DFT results

When the etch step (*C)SiF3 + HF(g) + H2O(g) → *CH + H2O(g) + SiF4(g) (HF breaking the last Si-C back bond, with H2O as the proton's relay; once the site has reacted with 2 HF) on 4H-SiC(0001) slab whose top-layer Si atoms are each capped with a single H (computational cell spanning 0.98 nm² in the surface plane) is calculated with HSE06-D3(BJ)//r²SCAN+rVV10 with a ωB97M-V cluster correction (remark: not checked against measurements; may include the relief of strain in an etched pit; on the hexagonally stacked one of this polytype's two terraces), the E_rxn (non-interacting products minus non-interacting reactants) is -3.00 eV, the relative energy of the adsorbed product state (separated reactants = 0) is -3.66 eV and the total desorption energy of the two gaseous products is 0.66 eV.
We ran r²SCAN with a full core hole on an O atom (neighbours In at 2.00 Å (which has 5 O), In at 2.07 Å (6 O), In at 2.09 Å (5 O)) in amorphous InGaZnO4 of low density (4.75 g/cm³) (defect-free, quenched sample 5, 1 eV broadening, energy scale calibrated to ZnO's measured peak) (remark: not checked against measurements; a learned potential made the glass) and found that its O K-edge XAS peak cross-section (1st of 3 peaks) is 0.92 Mb, its oxygen K-edge photoabsorption cross section at peak 2 of 3 is 0.65 Mb and its oxygen K-edge X-ray absorption cross section at peak 3 of 3 is 0.68 Mb.
We ran HSE06-D3(BJ)//r²SCAN+rVV10 on the etch step ClF3(g) → ClF (near the surface, with no covalent bond to it) + F (held as an anion, near the surface but with no covalent bond to it) + F (on the site's own Si), with the surface's Si-Si parted (the first reaction of ClF3 near the Si-Si dimer bond of (*Si)2(*SiCl)SiCl) on Cl-terminated Si(100)-(2×1) (one Cl per dimer atom) (computational cell spanning 1.18 nm² in the surface plane) (remark: not checked against measurements) and found that its adsorption energy ΔE_ads of the unreacted species (more negative = more strongly bound) is -0.06 eV.
When a C atom (in C2H7O3Si; bonded to 3 H and Si; one of 2 alike) of the adsorbed product of the step O-SiHMe2* + O3 → O-SiMe2(OOOH)* (earlier: SiH2Me2 binds at O-H and loses H as H2) on α-cristobalite SiO2(101) slab with single (Q3) silanols at a coverage of 4.9 nm⁻² (surface coverage 0.61 nm⁻²) is calculated with PBEsol ΔSCF on r²SCAN+rVV10 geometries (remark: its lab check passed, but had no case like this; the product may have lower forms), the C 1s core ionization energy (relative to the vacuum level of the surface with no adsorbate, calibrated using one experimental peak) is 289.74 eV.
We ran harmonic transition-state theory on rev-vdW-DF2 on the dissociation of adsorbed Al(CH3CH(CH2)CH3)3F into adsorbed Al(CH3CH(CH2)CH3)2F and adsorbed CH3CH(CH2)CH3 on Al-terminated D0₂₃-ZrAl3(110) (remark: this method missed its lab check on barriers) and found that its log10 of the rate constant of the forward reaction in s⁻¹ at 200 °C is 6.1, its log10 of the rate constant of the forward reaction in s⁻¹ at 300 °C is 7.3, its log10 of the rate constant of the forward reaction in s⁻¹ at 400 °C is 8.1 and its log10 of the reverse reaction rate per site in s⁻¹ at unit coverages and 300 °C is 4.2.
When the band of the antisymmetric deformation of CH3 bonded to Si (6 modes per cell) at the reacting site before the step O-SiMe3* + ZnEt2 → O-ZnEt* + SiMe3Et (earlier: SiMe3(NMe2) binds at O-H and loses NMe2 as HNMe2) on hydroxylated α-Al2O3(0001) (15.3 bridging OH/nm²) (cell covering 1.4 square nanometres) is calculated with PBEsol (remark: not checked against measurements), the out-of-plane IR intensity per cell is 11 km/mol.
When Pt on Ta's site in Aurivillius-phase SrBi2Ta2O9 (space group Cmc21) is calculated with r2SCAN (remark: a lower state may be missing; the spin is unsure), the unpaired electron count at charge -3 is 0.0.
We ran r2SCAN on an O atom (bonded to 1 Ga and 2 Zn; 3.39 Å from the defect) at interstitial H (charge -1; as H on metal; nearest metals Zn at 1.7 Å, Ga at 1.7 Å, Ga at 2.8 Å, Ga at 3.0 Å and Ga at 3.4 Å) in amorphous Ga-Zn oxide (Ga:Zn = 2:1) (remark: not checked against measurements; a learned potential made the glass; usually not the lowest form at this charge; without the cell's charged background, about 0.2 eV higher per unit of positive charge; with the core hole its sign may differ) and found that its O 1s BE shift (initial state only) vs. mean O BE of the defect-free film is -0.87 eV and its initial-state contribution to the O 1s binding energy shift, referenced to the same atom with no defect present is -0.12 eV.